First-principles data

r2SCAN+rVV10 run on one Ca atom on free-standing monolayer InSe with one Se vacancy in the upper face (remark: this method missed its lab check) finished: transition-state energy relative to the isolated atom, for passage through the sheet = -1.71 eV, saddle-point energy for Ca permeation through the sheet, relative to bulk Ca = 0.53 eV, ΔE_TS for passing through the sheet (ref. adatom on pristine sheet) = -0.29 eV
PBEsol on HSE06 geometries run on corundum (Al₂O₃), Bi atom occupying an Al lattice site, charge +1, spin 1/2, about C3 symmetry, nucleus: Al with 6 O at 1.84 to 1.98 Å, 3.23 Å from the atom with the most spin, mean of 3 alike finished: e²qQ/h of ²⁷Al = 3.12 MHz, integrated spin magnetization in the atom's Voronoi volume = 0.000 electrons
r²SCAN run on WC in P-6m2, one extra Au atom, having replaced one C by kick-out, that C pushed off its site finished: QTAIM atomic charge q(Au) = -0.72 e, local magnetic moment on Au = 0 Bohr magnetons, trace of the relaxation volume tensor = 22.1 Å^3, nearest Au–C separation = 2.02 angstrom, nearest Au–W separation = 2.37 angstrom
transition-state theory on r2SCAN+rVV10 run on slab of Ge(111) whose top-layer atoms are each capped with one H, etch step (*Ge)SiI3 → *GeI + SiI2(g) (SiI2 leaving), A_cell = 1.25 nm² (remark: this method missed its lab check on barriers; the products lie above the transition state) finished: barrier-crossing rate constant at 25 °C, expressed as log10(k/s⁻¹) = -11.6, barrier-crossing rate constant at 250 °C, expressed as log10(k/s⁻¹) = -1.0, barrier-crossing rate constant at 600 °C, expressed as log10(k/s⁻¹) = 4.7
PBEsol on HSE06 geometries run on wurtzite AlN in P63mc, Ga on Al's site next to a vacancy of N, charge +2, spin 1/2, about Cs symmetry, nucleus: N with 4 Al at 1.84 to 1.92 Å, 3.71 Å from the atom with the most spin, mean of 2 alike finished: a_iso(¹⁴N) = 4.04 MHz, dipolar hyperfine coupling T of ¹⁴N (A∥ = A_iso + 2T) = 1.51 MHz, ¹⁴N NQCC = 0.44 MHz, integrated spin magnetization in the atom's Voronoi volume = 0.029 electrons
r²SCAN run on substitutional Zr on the W site in amorphous W64B20N16, site average (remark: not checked against measurements; a learned potential made the glass; some hops differ from the host atom's; sites were chosen for an easy hop of the host's atom) finished: binding energy with an adjacent tungsten vacancy, positive when binding is favorable = 0.72 eV
r²SCAN run on RhAl in Pm-3m, W on Rh's site (remark: not checked against measurements) finished: W impurity formation energy, referenced to bulk W and bulk Rh = 3.18 eV
r²SCAN run on amorphous InGaO_x (In/Ga = 1/5), Ga atom (bonded to 5 O; 3.55 Å from the defect) at an O vacancy holding one H (charge -1; as H on metal; the missing O was bonded to 3 Ga; nearest metals Ga at 1.4 Å, Ga at 1.9 Å, Ga at 2.0 Å, Ga at 3.2 Å and Ga at 3.5 Å) (remark: such values missed their lab check; a learned potential made the glass; metals trap two of the electrons, and in HSE06 such forms are almost never as stable as charge +1) finished: gallium-71 quadrupolar coupling C_Q = -22.3 MHz, EFG asymmetry parameter η = 0.75
HSE run on wurtzite GaN in P63mc, Mg on Ga's site next to Mn on Ga's site, charge 0, spin 3/2, about Cs symmetry, nucleus: Ga with 4 N at 1.94 to 1.95 Å, 3.22 Å from the atom with the most spin, mean of 2 alike (remark: the isotropic part lacks core polarization) finished: smallest-magnitude principal value of the ⁶⁹Ga hyperfine tensor = 16.7 MHz, ⁶⁹Ga principal hyperfine coupling constant (second largest in magnitude) = 17.9 MHz, ⁶⁹Ga A-tensor eigenvalue of largest magnitude = 22.1 MHz
HSE06 ΔSCF on r2SCAN geometries run on Ga2O3 (amorphous), O atom (of a hydroxyl; neighbours Ga at 1.89 Å (which has 4 O), Ga at 1.92 Å (4 O); H at 0.973 Å; 0.97 Å from the defect) at interstitial H (charge +1; as a hydroxyl; nearest metals Ga at 2.4 Å, Ga at 2.5 Å, Ga at 2.7 Å, Ga at 3.0 Å and Ga at 3.5 Å) (remark: a learned potential made the glass; includes a lasting rearrangement of the glass; without the cell's charged background, about 0.2 eV higher per unit of positive charge) finished: O 1s core-level binding energy shift relative to the O average in the defect-free film = 1.67 eV
RPBE//rev-vdW-DF2 run on CH2CHCCH adsorbed on the Si/Ti-terminated Ti5Si3(0001) surface (remark: the same calculation in rev-vdW-DF2 missed its lab check; the program warned about an electronic state) finished: binding energy to the surface (negative if bound) = -3.41 eV, E_form using CH4 gas and H2 gas as references = 3.71 eV
rev-vdW-DF2 run on bare Cu(100), ordered monolayer of the thiol C6H5F9S (R-SH → RS* + ½ H2, R = 1H,1H,2H,2H-perfluorohexyl), 2.25 molecules per nm², 1 per cell (remark: this kind of calculation missed its lab check; without the metal adatoms that real thiolates bind; such changes were mostly too negative) finished: work function shift ΔΦ on coating = -0.63 eV
HSE run on hexagonal La2O3 in P-3m1, Y substitutional on La (Y_La), charge -1, spin 1/2, about Cs symmetry, nucleus: La with 7 O at 2.30 to 2.76 Å, 6.74 Å from the atom with the most spin (remark: hardly checked against measurements for such a metal; the defect's images may have set the spin's place; the orbital term is left out, and may be large; the isotropic part lacks core polarization) finished: smallest-magnitude principal value of the ¹³⁹La hyperfine tensor = 16.2 MHz, principal ¹³⁹La hyperfine coupling of second-largest magnitude = 16.7 MHz, lanthanum-139 principal hyperfine constant A_zz (largest in magnitude) = 17.2 MHz
r²SCAN run on interstitial oxygen near the interface between amorphous Al2O3 and bixbyite In2O3(001), 7.5 Å into the bixbyite In2O3 from interface 1, bonded to 1 In + 2 O at charge +2, bonded to 4 In at charge -2 (remark: one site in one model; the defect moves or rebonds away from this site; its depth differs with its charge; the same calculation in HSE06 missed its lab check) finished: E(0/-2) − E_V in bixbyite In2O3 = 1.59 eV
HSE run on Ga replacing Al near the interface of an amorphous Al2O3 layer on amorphous InGa3Zn2O8, d = 1.2 Å from interface 2 into a-Al2O3, local coordination 4 × O (remark: one site in one model; shallow levels aren't counted; includes a wider rearrangement of the stack) finished: stable charge state q for any E_F in the a-InGa3Zn2O8 gap = 0.00 e
GGA-PBEsol run on Zn diffusion along the Σ9 (221)[1-10] symmetric tilt grain boundary in fcc Rh (remark: the same calculation in r2SCAN missed its lab check) finished: Zn–V pair migration energy along [1-10] (Rh sites) = 1.14 eV, Zn–V pair migration energy along [11-4] (Rh sites) = 1.24 eV, migration activation energy E_m of interstitial(cy) Zn parallel to [1-10] = 0.86 eV, migration activation energy E_m of interstitial(cy) Zn parallel to [11-4] = 1.98 eV
r2SCAN+rVV10 on rev-vdW-DF2 geometries run on bare wurtzite ZnO(10-10), ordered monolayer of the carboxylic acid C13H26O2 (R-COOH → RCOO* + H*, R = dodecyl, H* on a surface anion) (remark: not checked against measurements; a small difference, which magnifies errors) finished: grafting energy per additional molecule between grafting densities of 2.98 and 3.98 nm⁻² (negative = favourable) = -2.4 eV, grafting energy per additional molecule between grafting densities of 3.98 and 4.47 nm⁻² (negative = favourable) = -2.3 eV
HSE06-D3(BJ) on r2SCAN+rVV10 geometries run on heterobilayer of SnSSe over HfSe2, stacked AbC CaB, with atomic planes Se, Sn, S from the bottom up in the upper layer, stacking sequence read from the bottom up, capital letters denote anions, lattice-matched by strain (remark: not checked against measurements; sensitive to the layer spacing, which this method didn't relax) finished: energy difference ΔE from the AbC AbC configuration = 128.42 meV per unit cell
r2SCAN+rVV10 run on hydrogenated amorphous silicon, with 10% H (modelled as H12Si108), reaction Si-H + CH3OH → Si-OCH3 + H2 of one molecule with one Si-H bond, at one 1.5 Å bond picked for a low transition state, with the attacked Si bonded to H at 1.50, Si at 2.35, Si at 2.45 and Si at 2.49 Å, and the leaving H to 1 Si (remark: a learned potential made the glass; other bonds change too; some cells of the glass have a lower form; counted from a lower form of the glass) finished: zero-point energy (ZPE) contribution to the transition state energy, referenced to the isolated molecule and the empty glass = -0.01 eV
HSE run on diamond cubic Si in Fd-3m, substitutional Bi neighboring substitutional Se (Bi_Si–Se_Si), total spin moment of 0 μB in the +1 charge state and 1 μB in the 0 charge state (remark: it has rearranged away from the named sites; such values missed their lab check) finished: relaxation energy in charge state +1, from the equilibrium geometry of charge state 0 = 0.05 eV, S (q = +1, from the q = 0 geometry) = 2.1, effective phonon energy ħΩ in charge state +1, along the +1/0 configuration coordinate = 22 meV, relaxation energy in charge state 0, from the equilibrium geometry of charge state +1 = 0.04 eV, S (q = 0, from the q = +1 geometry) = 1.9, effective phonon energy ħΩ in charge state 0, along the +1/0 configuration coordinate = 22 meV
RPBE on r2SCAN geometries run on TiB2 in P6/mmm, Mn_i diffusion (remark: not checked against measurements) finished: migration barrier within the (001) plane = 0.36 eV, E_m (3D), upper bound = 1.78 eV
DFT-LDA run on Ca/Ta co-doped tetragonal HfO2 (P42/nmc) with 3.12% Ca and 6.25% Ta on the cation sites, cell and ions relaxed to zero stress, single Hf29Ta2CaO64 SQS cell (remark: the same calculation in r2SCAN+rVV10 missed its lab check; the tetragonal cell is distorted, and is tetragonal only on average) finished: mean strain-clamped static permittivity, electronic plus ionic = 28.6, minimum principal value of the static relative permittivity tensor at fixed strain = 24.1, middle eigenvalue of the static dielectric tensor at fixed strain = 30.5, largest principal static relative permittivity ε^S = 31.1
r²SCAN run on monoclinic HfO2 in P2_1/c, Ti substitutional on Hf neighboring an Y substitutional on Hf (Ti_Hf–Y_Hf), in the q = -1 charge state (remark: such values missed their lab check) finished: oxygen 1s initial-state core-level shift (CLS) in binding energy with respect to the pristine crystal, for the one atom with the highest value among 3 inequivalent types 3.0 Å from the center of the defect = -0.31 eV, defect-induced change in the 1s binding energy of one oxygen atom 3.1 Å from the center of the defect (initial-state model, relative to the perfect crystal) = -0.54 eV, defect-induced change in the 1s binding energy of one oxygen atom 3.2 Å from the center of the defect (initial-state model, relative to the perfect crystal) = -0.17 eV, defect-induced change in the 1s binding energy of one oxygen atom 3.6 Å from the center of the defect (initial-state model, relative to the perfect crystal) = -0.15 eV, defect-induced change in the 1s binding energy of one oxygen atom 3.8 Å from the center of the defect (initial-state model, relative to the perfect crystal) = -0.38 eV, initial-state O 1s ΔBE referenced to the defect-free host (1 atom, distance to defect center 4.1 Å, algebraic minimum over 2 nonequivalent sites at that distance) = -0.42 eV
r²SCAN run on Mo in Im-3m, pair of off-center substitutional F atoms on Mo sites, 108-atom host supercell (remark: the two sharing one site, which wasn't tried, may be lower) finished: F–F separation in the most stable configuration found = 2.32 angstrom
RPBE on r2SCAN geometries run on Re in P6_3/mmc, Pt diffusion via vacancies, substituting for Re, as a complex with a vacant Re site (remark: not checked against measurements) finished: barrier to long-range 3D migration = 2.07 eV, energy of the highest solute–vacancy exchange transition state above the lowest-energy solute–vacancy pair = 2.07 eV, solute–vacancy binding energy (positive = attractive) = 0.12 eV
DD-PBE0 on r2SCAN geometries run on lithium interstitial in amorphous GeS2, total charge +1, E_F halfway between the band edges, sample mean over cells with the metal at each cell's lowest-energy site (remark: not checked against measurements; a learned potential made the glass; the guest binds to a flaw of the glass in some cells; the glass settled further in some cells) finished: dissolution energy with respect to a free Li atom = -3.29 eV
rev-vdW-DF2 run on adsorbate-free rutile-type TiO2(110), ordered monolayer of the carboxylic acid C13H10O2 (R-COOH → RCOO* + H*, R = biphenyl-4-yl, H* on a surface anion), 2.61 × 10¹⁴ molecules/cm², 1 per cell (remark: this kind of calculation missed its lab check; sensitive to the slab's thickness; such changes were mostly too negative) finished: change in work function after coating, taken as the vacuum-level step with band bending neglected = -1.46 eV
RPBE//rev-vdW-DF2 run on CCHCHC* → CHCHC* + C* on Pt(111) (remark: not checked against measurements) finished: ΔE_rxn (species adsorbed separately) = 0.54 eV
ωB97M-V/SMD//B3LYP-D4 run on H2O2/NH3-mediated oxidation of the Si-Si bond of SiH(OSiH3)2-SiH3 (cluster model for native silicon oxide) in water, nonconcerted oxidation, 3 additional explicit H₂O, 1 M preformed etchant complex (remark: this method missed its lab check; no saddle was found, so a constrained structure stands in for it) finished: ΔG‡(TS1) vs. separated reactants (Si–O formation, 25 °C) = 57.4 kJ mol⁻¹
r2SCAN on r2SCAN+rVV10 geometries run on CoSi2(111) (bare, Si-Co-Si termination), intact adsorbed MoOCl4, coverage = 0.91/nm2 (remark: partly dissociated, with a bond stretched by over 18%; at best metastable, as a reacted form is lower) finished: Φ_(surface+adsorbate) = 5.59 eV
HSE06 on r2SCAN geometries run on amorphous InZnO_x (In/Zn = 2/1), Zn atom (bonded to 5 O; 3.46 Å from the defect) at interstitial H (charge -1; as H on metal; nearest metals In at 1.8 Å, Zn at 2.2 Å, Zn at 2.5 Å, In at 2.7 Å and In at 3.0 Å) (remark: such values missed their lab check; a learned potential made the glass; usually not the lowest form at this charge; includes a lasting rearrangement of the glass) finished: ⁶⁷Zn quadrupole coupling C_Q (eQV_zz/h) = 13.4 MHz
RPBE ΔSCF on r2SCAN+rVV10 geometries run on pristine Ir(111), Cl atom (bonded to 3 Ir of the surface) of the adsorbed product of the step TiCl4 → TiCl3* + Cl*, coverage = 0.98/nm2 (remark: its lab check passed, but had no case like this; the product may have lower forms) finished: Cl 2p3/2 BE (vs. E_F, one-point calibration to experiment) = 198.82 eV